Task: estimate the optB86b-vdW result for a 2D sheet of β-indium(II) selenide in No. 194 (1L).
Answer: ionization potential (IP) 6.15 eV

Q: What does PBEsol give for the (010) surface of Sn2GeSi in Cm (5.5 Å film) (remark: doubtful)?
A: The DOS within ~0.2 eV of EF is 0.538 states/eV per atom.

Task: estimate the HSE06 result for a 2D sheet of germanium monotelluride (GeTe).
Answer: calculated band gap 1.18 eV

Q: What does PBE give for a RhAl3(110) slab in No. 123 (8.1 Å thick film)?
A: The avg. NN distance rNN is 2.624 angstrom, the slab thickness between the outermost nuclei is 6.232 angstrom and the shortest interatomic distance d_min is 2.544 angstrom.

Task: estimate the PBEsol result for Pt3In2 in P63/mmc.
Answer: DOS within ~0.4 eV of EF 0.207 states/eV per atom

Task: estimate the PBEsol result for Cd4ZnSe3S2 in Cm.
Answer: calculated band gap 0.68 eV

Q: What does PBE give for a Cu2NiSn(100) slab in No. 31 (6.4 Å thick film)?
A: The DOS within ~0.2 eV of EF is 0.526 states/eV per atom.

Q: What does MACE-MPA-0 (machine-learned potential) give for Y_Al^{0} in Y2AlSi2 in No. 12 ((001) biaxial strain ε = +1.5%, 35-atom cell, relative to the pure elements)?
A: The formation enthalpy is 1.06 eV.